CrSiSr (space group #129) / r2SCAN / largest atomic magnetic moment: 3.29 μB / magnetisation μ_0M: 0.00 T / absolute spin polarisation at the Fermi level: 0.00 % / ferromagnetic stabilization energy relative to the lowest competing magnetic order: -79.2 meV per magnetic atom